DFT results

amorphous In-Zn oxide (In:Zn = 1:2), O atom (of a hydroxyl; neighbours Zn at 2.03 Å (which has 5 O), Zn at 2.05 Å (4 O), In at 2.26 Å (6 O); H at 0.969 Å; 0.97 Å from the defect) at interstitial H (charge +1; as a hydroxyl; nearest metals Zn at 2.4 Å, Zn at 2.4 Å, Zn at 2.5 Å, Zn at 2.6 Å and In at 2.8 Å)
functional: r2SCAN
remark: not checked against measurements; a learned potential made the glass; without the cell's charged background, about 0.2 eV higher per unit of positive charge; with the core hole its sign may differ
initial-state O 1s core-level binding energy shift relative to the O average in the defect-free film: 1.08 eV
initial-state oxygen 1s core-electron binding energy minus that of the same atom without the defect: 1.41 eV

non-crystalline In–Ga–Zn oxide with [In]:[Ga]:[Zn] = 1:1:2, O atom (bonded to 1 In, 2 Ga and 1 Zn; 3.36 Å from the defect) at an O vacancy (charge +2; the missing O was bonded to 4 Zn; nearest metals Zn at 2.2 Å, Zn at 2.5 Å, Zn at 2.6 Å, Ga at 3.3 Å and Ga at 3.6 Å)
functional: r2SCAN
remark: not checked against measurements; a learned potential made the glass; without the cell's charged background, about 0.2 eV higher per unit of positive charge; with the core hole its sign may differ
initial-state O 1s core-level binding energy shift relative to the O average in the defect-free film: 0.30 eV
initial-state oxygen 1s core-electron binding energy minus that of the same atom without the defect: 0.05 eV

amorphous gallium zinc oxide with an atomic Ga:Zn ratio of 5:1, O atom (neighbours Ga at 1.84 Å (which has 4 O), Ga at 1.89 Å (4 O), Ga at 1.96 Å (4 O); 1.68 Å from the defect) at an O vacancy holding two H (charge 0; as two H on metals; the missing O was bonded to 3 Ga; nearest metals Ga at 1.7 Å, Ga at 1.9 Å, Ga at 2.0 Å, Ga at 3.2 Å and Zn at 3.2 Å)
functional: r2SCAN
remark: not checked against measurements; a learned potential made the glass; includes a lasting rearrangement of the glass; with the core hole its sign may differ
initial-state O 1s core-level binding energy shift relative to the O average in the defect-free film: 1.12 eV
initial-state oxygen 1s core-electron binding energy minus that of the same atom without the defect: 1.74 eV

non-crystalline In–Ga–Zn oxide with [In]:[Ga]:[Zn] = 10:1:1, O atom (bonded to 2 In, 1 Ga and 1 Zn; 3.13 Å from the defect) at an O vacancy holding two H (charge +2; as one H on metal and a hydroxyl; the missing O was bonded to 2 Ga and 1 Zn; nearest metals Ga at 1.8 Å, Zn at 1.9 Å, Ga at 2.8 Å, Ga at 3.2 Å and In at 3.5 Å)
functional: r2SCAN
remark: not checked against measurements; a learned potential made the glass; without the cell's charged background, about 0.2 eV higher per unit of positive charge; with the core hole its sign may differ
initial-state O 1s core-level binding energy shift relative to the O average in the defect-free film: -0.09 eV
initial-state oxygen 1s core-electron binding energy minus that of the same atom without the defect: -0.02 eV

amorphous In-Zn oxide (In:Zn = 5:1), O atom (bonded to 4 In; 2.87 Å from the defect) at an O vacancy (charge 0; the missing O was bonded to 1 In and 2 Zn; nearest metals Zn at 1.6 Å, Zn at 1.6 Å, In at 1.8 Å, In at 3.1 Å and In at 3.6 Å)
functional: r2SCAN
remark: not checked against measurements; a learned potential made the glass; with the core hole its sign may differ
initial-state O 1s core-level binding energy shift relative to the O average in the defect-free film: -0.11 eV
initial-state oxygen 1s core-electron binding energy minus that of the same atom without the defect: 0.07 eV

amorphous In-Ga-Zn oxide (In:Ga:Zn = 1:2:1), O atom (bonded to 2 Ga and 1 Zn; 3.26 Å from the defect) at an O vacancy (charge +2; the missing O was bonded to 1 In and 2 Ga; nearest metals Ga at 2.0 Å, In at 2.4 Å, Ga at 3.0 Å, Ga at 3.1 Å and Ga at 3.2 Å)
functional: r2SCAN
remark: not checked against measurements; a learned potential made the glass; without the cell's charged background, about 0.2 eV higher per unit of positive charge; with the core hole its sign may differ
initial-state O 1s core-level binding energy shift relative to the O average in the defect-free film: 0.33 eV
initial-state oxygen 1s core-electron binding energy minus that of the same atom without the defect: -0.14 eV

non-crystalline In–Ga–Zn oxide with [In]:[Ga]:[Zn] = 4:1:1, O atom (bonded to 3 In and 1 Ga; 3.37 Å from the defect) at an O vacancy holding one H (charge +1; as H on metal; the missing O was bonded to 4 In; nearest metals In at 2.1 Å, In at 2.3 Å, In at 2.5 Å, In at 2.6 Å and Ga at 3.3 Å)
functional: r2SCAN
remark: not checked against measurements; a learned potential made the glass; without the cell's charged background, about 0.2 eV higher per unit of positive charge; with the core hole its sign may differ
initial-state O 1s core-level binding energy shift relative to the O average in the defect-free film: 0.55 eV
initial-state oxygen 1s core-electron binding energy minus that of the same atom without the defect: 0.05 eV

amorphous indium gallium oxide with an atomic In:Ga ratio of 1:2, O atom (bonded to 2 In and 1 Ga; to 3 In and 1 Ga without the defect; 2.24 Å from the defect) at an O vacancy (charge +2; the missing O was bonded to 2 In and 1 Ga; nearest metals Ga at 2.2 Å, In at 2.5 Å, Ga at 2.5 Å, In at 2.9 Å and In at 3.5 Å)
functional: r2SCAN
remark: not checked against measurements; a learned potential made the glass; without the cell's charged background, about 0.2 eV higher per unit of positive charge; with the core hole its sign may differ
initial-state O 1s core-level binding energy shift relative to the O average in the defect-free film: -0.30 eV
initial-state oxygen 1s core-electron binding energy minus that of the same atom without the defect: 0.01 eV

amorphous indium zinc oxide with an atomic In:Zn ratio of 1:5, O atom (neighbours Zn at 1.89 Å (which has 3 O), Zn at 1.95 Å (4 O), Zn at 2.10 Å (5 O), In at 2.19 Å (5 O)), defect-free, quenched sample 6
functional: r2SCAN
remark: not checked against measurements; a learned potential made the glass
initial-state O 1s core-level binding energy shift relative to the O average in the defect-free film: 0.04 eV

amorphous indium gallium oxide with an atomic In:Ga ratio of 1:1, O atom (bonded to 2 In and 1 Ga; 3.18 Å from the defect) at interstitial H (charge -1; as H on metal; nearest metals In at 1.7 Å, Ga at 2.7 Å, In at 2.8 Å, Ga at 2.8 Å and Ga at 3.4 Å)
functional: r2SCAN
remark: not checked against measurements; a learned potential made the glass; usually not the lowest form at this charge; without the cell's charged background, about 0.2 eV higher per unit of positive charge; with the core hole its sign may differ
initial-state O 1s core-level binding energy shift relative to the O average in the defect-free film: 0.27 eV
initial-state oxygen 1s core-electron binding energy minus that of the same atom without the defect: -0.26 eV

amorphous indium gallium oxide with an atomic In:Ga ratio of 3:1, O atom (bonded to 4 In; 3.66 Å from the defect) at interstitial H (charge +1; as a hydroxyl; nearest metals In at 2.4 Å, In at 2.4 Å, In at 2.8 Å, In at 2.9 Å and In at 2.9 Å)
functional: r2SCAN
remark: not checked against measurements; a learned potential made the glass; without the cell's charged background, about 0.2 eV higher per unit of positive charge; with the core hole its sign may differ
initial-state O 1s core-level binding energy shift relative to the O average in the defect-free film: 0.45 eV
initial-state oxygen 1s core-electron binding energy minus that of the same atom without the defect: 0.31 eV

amorphous gallium zinc oxide with an atomic Ga:Zn ratio of 1:2, O atom (bonded to 2 Ga and 2 Zn; 3.63 Å from the defect) at an O vacancy holding two H (charge +2; as one H on metal and a hydroxyl; the missing O was bonded to 1 Ga and 3 Zn; nearest metals Ga at 1.7 Å, Zn at 2.1 Å, Zn at 2.3 Å, Zn at 2.9 Å and Ga at 3.4 Å)
functional: r2SCAN
remark: not checked against measurements; a learned potential made the glass; without the cell's charged background, about 0.2 eV higher per unit of positive charge; with the core hole its sign may differ
initial-state O 1s core-level binding energy shift relative to the O average in the defect-free film: 0.87 eV
initial-state oxygen 1s core-electron binding energy minus that of the same atom without the defect: 0.15 eV